Simulation summary

At the r2SCAN level, CuInSeS [I2$_1$2$_1$2$_1$] shows a κ$_{lat}$ along the a axis at room temperature from the phonon Boltzmann equation in r2SCAN of 6.46 W/m-K, a κ$_{ph}$(300 K) parallel to b from the Peierls–Boltzmann equation at the r²SCAN level of 6.39 W/m-K, a phonon thermal conductivity along the c axis at room temperature from r2SCAN Boltzmann transport calculations of 6.12 W/m-K, a phonon mean free path at 50% cumulative lattice thermal conductivity at room temperature (BTE, r2SCAN) of 191.6 nm, an average LTC at room temperature excluding isotope scattering, from r2SCAN Boltzmann transport calculations of 6.35 W/m-K and a four-phonon (4ph) share of scattering among the phonons responsible for heat transport at room temperature from the Peierls–Boltzmann equation in r2SCAN of 17.4 %.
According to r2SCAN, Mg2SeS [P-4m2] has a κ$_{lat}$ along the a axis at room temperature from the phonon Boltzmann equation in r2SCAN of 22.05 W/m-K, a κ$_{ph}$(300 K) parallel to b from the Peierls–Boltzmann equation at the r²SCAN level of 22.05 W/m-K, a phonon thermal conductivity along the c axis at room temperature from r2SCAN Boltzmann transport calculations of 17.12 W/m-K, a phonon mean free path at 50% cumulative lattice thermal conductivity at room temperature (BTE, r2SCAN) of 100.2 nm, an average LTC at room temperature excluding isotope scattering, from r2SCAN Boltzmann transport calculations of 21.84 W/m-K and a four-phonon (4ph) share of scattering among the phonons responsible for heat transport at room temperature from the Peierls–Boltzmann equation in r2SCAN of 10.4 %.